monoclinic hafnia [P2_1/c, No. 14], substitutional Hg impurity at the Hf site (Hg_{Hf}), net magnetization 0 μB (q = 0), 1 μB (q = -1)
functional: HISS
remark: a lower electronic state was found; the carrier changes its orbital on the way; one vibration describes it poorly; the host also self-traps holes; such barriers missed their lab check, and real ones can be far lower
classical hole capture barrier at charge -1 from the configuration coordinate diagram: 0.11 eV
ΔE_b for h⁺ capture (Marcus), initial charge state -1: 0.16 eV